Simulation summary

We ran r2SCAN+rVV10//rev-vdW-DF2 on the reaction CH3OH* → CH3O* + H* on Ir(111) (remark: not checked against measurements) and found that its reaction energy E_rxn, non-interacting separate adsorbates is 0.09 eV.

When the reaction RuCpEt(CO)2 → C9H9O2Ru* + H* (by C-H scission; RuCpEt(CO)2 = dicarbonyl(cyclopentadienyl)(ethyl)ruthenium) on clean platinum (111) surface (1.07 nm² cell) is calculated with rev-vdW-DF2//r2SCAN+rVV10 (remark: not checked against measurements; its electronic state is in doubt), the final-state energy with products adsorbed, relative to reactants at infinite separation is -1.99 eV.

When the reaction SiH* → H* + Si* on Mo(111) is calculated with rev-vdW-DF2 (remark: not checked against measurements), the reaction energy E_rxn, non-interacting separate adsorbates is -0.44 eV.

We ran rev-vdW-DF2 on the reaction AlH(CH3CH(CH3)O)* → Al(CH3CH(CH3)O)* + H* on Al-terminated γ-TiAl(110) (remark: this method puts whole depositions too far uphill) and found that its reaction energy E_rxn, non-interacting separate adsorbates is -0.03 eV.

We ran r2SCAN+rVV10//rev-vdW-DF2 on Cl transfer from adsorbed TiCl3 to the Si/Ti-terminated C54-TiSi2(131) surface (unit cell with a < b < c) to give TiCl2* and Cl* (remark: this method puts whole depositions too far uphill) and found that its reaction energy E_rxn, non-interacting separate adsorbates is -0.11 eV.

We ran r2SCAN+rVV10//rev-vdW-DF2 on the reaction H2* + Cl* → HCl* + H* on Al-terminated RuAl(100) (remark: not checked against measurements) and found that its reaction energy E_rxn, non-interacting separate adsorbates is 1.58 eV.

When the conversion of adsorbed CH3C(CH2)C(CH2)(CH3)O and adsorbed oxygen into adsorbed CH3C(CH)C(CH2)(CH3)O and adsorbed OH on Ru(0001) is calculated with optB88-vdW//rev-vdW-DF2 (remark: not checked against measurements), the reaction energy E_rxn, non-interacting separate adsorbates is 0.53 eV.

When AlHCl* dissociation to AlCl* + H* on the Al3Sc(111) surface exposing both Al and Sc is calculated with r2SCAN+rVV10//rev-vdW-DF2 (remark: this method puts whole depositions too far uphill), the reaction energy E_rxn, non-interacting separate adsorbates is -0.26 eV.

When the reaction WF6 → WF5* + F* at a full inhibitor layer of acetic acid (bound by AcOH → C2H3O2* + ½ H2; 5.6 per nm²) on pristine TiN(100) (1.78 nm² cell) is calculated with optB88-vdW//r2SCAN+rVV10 (remark: not checked against measurements; other bonds change too; the inhibitors move aside, over an unknown barrier), the final-state energy with products adsorbed, relative to reactants at infinite separation is -0.72 eV.

We ran RPBE//rev-vdW-DF2 on the reaction CCCC* → CCC* + C* on Si-terminated MnP-type RhSi(011) (axes b < a < c) (remark: not checked against measurements) and found that its reaction energy E_rxn, non-interacting separate adsorbates is 1.38 eV.

We ran RPBE//rev-vdW-DF2 on the elementary step *NO → *N + *O on the Si-terminated (10-12) surface of NbSi2 (remark: not checked against measurements; the surface itself rearranges) and found that its reaction energy E_rxn, non-interacting separate adsorbates is -3.04 eV.

When the surface reaction Ti(CH3CH(CH2)CH3)Br3(ads) → Ti(CH3C(CH2)CH3)Br3(ads) + H(ads) on Al-terminated Al3Ti(110) is calculated with optB88-vdW//rev-vdW-DF2 (remark: this method puts whole depositions too far uphill), the reaction energy E_rxn, non-interacting separate adsorbates is 0.44 eV.